{"compound": "GaMg2N4P", "space_group": "#31", "system": "missing N atom, site 4b at 0.22 0.81 0.09", "method": "HSE06", "remark": "further charges may be stable", "(3+/2+) level relative to the valence band maximum [eV]": 0.51, "(3+/2+) level's depth below the conduction band minimum [eV]": 3.54, "(2+/+) level relative to the valence band maximum [eV]": 0.57, "(2+/+) level's depth below the conduction band minimum [eV]": 3.48, "(+/0) level relative to the valence band maximum [eV]": 2.34, "(+/0) level's depth below the conduction band minimum [eV]": 1.70}